Crystal	Space group	Case	Theory	Remark	Result	observed
AgSbS	Pnma, #62	-	r2SCAN meta-GGA	-	λ (r2SCAN, 0.1 holes/atom) 0.28; logarithmic average phonon frequency ω_log at 0.1 holes per atom in r2SCAN 7.4 meV; anisotropic T_c at a doping of 0.1 holes per atom (r2SCAN) 0.0 K; SC transition temperature (r2SCAN, hole-doped, 0.1 h⁺/atom) 0.0 K	-
Ti4Al3	P6/mmm, #191	(21-30) surface	r2SCAN meta-GGA	-	surface energy γ 2.12 J/m2	-
Ti8ON3	P2/m, #10	-	r2SCAN meta-GGA	-	formation enthalpy -1.58 eV atom⁻¹	-
Ba3Ga3TaSi2O14	P321	-	r2SCAN meta-GGA	-	highest principal lattice thermal conductivity (LTC) at 300 K from an r2SCAN phonon BTE calculation 3.72 W/m-K	-
Zr4SiC2	P63/mmc	(10-11) surface	r2SCAN meta-GGA	-	surface energy γ 1.90 J/m2	-
zinc aluminate spinel	-	-	a fit to the RPA's screening (on r2SCAN's bands)	-	range-separation parameter μ 1.49 Å⁻¹	-
cubic cadmium telluride	-	-	at 0 K, r2SCAN	-	largest component of the clamped Pockels tensor 6.96 pm/V; largest n³r at constant strain 143.6 pm/V; maximum clamped electro-optic figure of merit n³r/ε (ε along the field) 13.43 pm/V	-
Ta2CN	P4/mmm, #123	-	r2SCAN meta-GGA	-	formation enthalpy -0.84 eV atom⁻¹	-
Heusler Co2MnGa	Fm-3m	j: 1.1, double counting: fixed, bands: r2scan, kelvin: 600	r2SCAN+DMFT at 600 K with J = 1.1 eV and a fixed double counting	-	relative resistivity variation (assumed scattering rate 1/τ → 0.1/τ) 16 %; DMFT-calculated S²/ρ in the PM phase at 600 K 1.2 μW/(cm K²); κ_el (DMFT, PM phase, T = 600 K) 9.2 W/m-K	-
SrCuCdF7	P21/c	-	Boltzmann equation in r2SCAN+U	without scattering by spins	κ_lat anisotropy ratio (max/min) at 300 K from BTE calculations using r2SCAN with a Hubbard U correction 1.15; κ_lat along the lowest-conductivity axis (T = 300 K, BTE, r²SCAN+U) 0.87 W/m-K; isotropically averaged lattice contribution to the thermal conductivity at 300 K (DFT+U, r2SCAN functional) 0.94 W/m-K	-
strontium zinc oxide	Pnma, #62	-	r2SCAN meta-GGA	-	highest principal lattice thermal conductivity (LTC) at 300 K from an r2SCAN phonon BTE calculation 6.48 W/m-K	-
PrNi2B2C	I4/mmm	-	r2SCAN meta-GGA	-	300 K resistivity of 8-nm-wide square nanowires from r2SCAN, corrected for spin-orbit interaction where applicable 25.3 μΩ cm; r2SCAN Drude scattering time τ of electrons at 300 K, including any SOC correction 13.4 fs; Ziman resistivity ρ_e-ph at T = 77 K (r²SCAN plus SOC correction, if any) 1.92 μΩ cm; ω_p (r2SCAN + SOC correction, if any) 4.73 eV; relative temperature coefficient of the electron-phonon resistivity, d(ln ρ)/dT, at 300 K 0.418 % per K; resistivity anisotropy ρ_max/ρ_min (r2SCAN, with any spin-orbit correction) 1.70	-
Ni4SnGe3	Imm2, #44	-	r2SCAN, from the Fermi surface	-	mean plasma energy ħω_p 5.54 eV	-
Y3Pd5	Cmcm, #63	-	r2SCAN meta-GGA	-	e-ph-limited resistivity at 300 K, minimised over current direction 17.69 μΩ cm	-
Sc2V4O9	P-3c1, #165	-	r2SCAN meta-GGA	-	formation enthalpy -3.01 eV atom⁻¹	-
CaSnO3	R-3	-	r2SCAN meta-GGA	-	theoretical Kane parameter E_p for the transition across the lowest direct bandgap 2.52 eV	-
RbCaZrF7	Cmcm, #63	-	an optimally tuned hybrid with spin-orbit coupling	-	theoretical E_gap 11.79 eV	-
Ta2NiS4	P-3m1, #164	-	Meep, on r2SCAN+rVV10	-	wire grid polarizer contrast ratio at 365 nm 27.2 dB; transmittance of the wire-grid polariser at a wavelength of 365 nm 66 %	-
Ba3Hf2O7	I4/mmm, #139	-	Boltzmann equation in r2SCAN	-	coherence fraction κ_C/(κ_P + κ_C) at 300 K from r2SCAN BTE calculations 9.00 %; ratio of largest to smallest principal lattice thermal conductivity at 300 K from the phonon Boltzmann equation at the r²SCAN level 1.90; smallest eigenvalue of the κ_L tensor at 300 K (r2SCAN-BTE) 2.70 W/m-K; average phonon linewidth-to-frequency ratio at 300 K from the Boltzmann transport equation with r2SCAN 2.79 %; r2SCAN direction-averaged lattice thermal conductivity κ_L at 300 K 4.31 W/m-K	-
La3BiO7	Cmcm, #63	-	HSE06 hybrid DFT	-	theoretical E_gap 2.72 eV	-
Nd4OS4Cl2	Cmc2_1, #36	-	r2SCAN+rVV10	-	modulus of elasticity in shear 28 GPa; elastic modulus 76 GPa	-
Zr5NbC6	C2/m, #12	-	r2SCAN meta-GGA	-	formation enthalpy -0.95 eV atom⁻¹	-
Ta5Si3N	P63/mcm	-	r2SCAN meta-GGA	-	current spin polarisation (positive for majority spin) 0.00 %; smallest principal value of the plasma frequency tensor 3.27 eV; plasma frequency maximized over polarization directions 4.59 eV; product of bulk resistivity and electron mean free path 18.2 10⁻¹⁶ Ω m²; product of bulk resistivity and mean free path along the most favourable axis 12.0 10⁻¹⁶ Ω m²; product of bulk resistivity and mean free path along the least favourable axis 24.6 10⁻¹⁶ Ω m²	-
LuTiTaO6	P21/c	(011) surface	r2SCAN meta-GGA	-	surface energy γ 1.24 J/m2	-
CuIn4	Im-3m, #229	-	r2SCAN+rVV10	-	formation enthalpy 0.04 eV atom⁻¹	-
MgCd2ZnTe4	I-42m, #121	-	Meep, on r2SCAN with the gap of HSE06	-	wire grid polarizer contrast ratio at 248 nm 43.8 dB; transmittance of the wire-grid polariser at a wavelength of 248 nm 37 %	-
TmCrB4	Pbam	-	r2SCAN meta-GGA	-	thermal-conductivity-weighted median phonon mean free path at 300 K from r2SCAN BTE calculations 503.4 nm; 4-phonon to total scattering rate ratio for heat-carrying modes (phonon BTE, r2SCAN, 300 K) 1.3 %; relative increase in r²SCAN κ_lat at T = 300 K on removing phonon-isotope scattering 3.6 %	-
Sb8S3	R-3m, #166	-	r2SCAN+rVV10	-	compression modulus 38 GPa	-
La2Pt4Al3	Cmce, #64	(021) surface	r2SCAN meta-GGA	-	work function φ 3.14 eV	-
Cd3TeSe2	Cc	-	G0W0 with spin-orbit coupling	-	theoretical E_gap 1.48 eV	-
CuCr2Te4	Fd-3m	-	r2SCAN meta-GGA	-	net spin moment 0.78 μB/atom	saturation moment per atom 0.704 μB (spinel, 4 K)
Ti3OsB4	Amm2	-	DFT (PBEsol)	-	net spin moment 0.00 μB/atom	-